{"formula": "Ti2Pd3Te8Se2", "sg": "P3m1", "case": "neutral Te-on-Pd antisite (site 3 of 3), 45-atom cell, from the pure elements", "xc": "r²SCAN+D3(BJ)", "ΔEf [eV]": 1.52}
{"formula": "orthorhombic perovskite scandium chromite", "case": "neutral vacancy on the chromium sublattice, relative to the pure elements, supercell of 40 atoms", "xc": "DFT (PBEsol)", "remark": "not the ground state", "ΔEf [eV]": 3.31}
{"formula": "Br2Cl4GeRb2", "sg": "I4/mmm, #139", "case": "neutral vacancy on the chlorine sublattice, relative to the pure elements, supercell of 36 atoms", "xc": "BLYP+D3", "remark": "doubtful: it includes the strain energy of another functional's geometry", "ΔEf [eV]": 1.59}
{"formula": "Mg4N8Nb3Zr", "sg": "R-3m, #166", "case": "neutral vacancy on the nitrogen sublattice (next to 3 Mg, 2 Nb and 1 Zr), relative to the pure elements, supercell of 32 atoms", "xc": "mBEEF", "remark": "doubtful: it includes the strain energy of another functional's geometry", "ΔEf [eV]": 3.24}
{"formula": "MgCo6GaC2", "sg": "Fm-3m", "case": "neutral Ga vacancy, 40-atom cell, from the pure elements", "xc": "PET-OMat-S (machine-learned potential)", "ΔEf [eV]": 2.47}
{"formula": "HfTe6TiZr", "sg": "P3m1, #156", "case": "neutral vacancy on the hafnium sublattice, relative to the pure elements, supercell of 36 atoms", "xc": "r²SCAN+SOC", "remark": "doubtful: it includes the strain energy of another functional's geometry", "ΔEf [eV]": 4.63}
{"formula": "SrPtWO6", "sg": "P312", "case": "neutral He interstitial, 27-atom cell, from the pure elements", "xc": "DFT (r2SCAN)", "ΔEf [eV]": 0.46}
{"formula": "Ta2CN", "sg": "Cmc21", "case": "neutral C-on-N antisite, 32-atom cell, from the pure elements", "xc": "hybrid DFT (HSE06)", "remark": "doubtful: it includes the strain energy of another functional's geometry", "ΔEf [eV]": 2.11}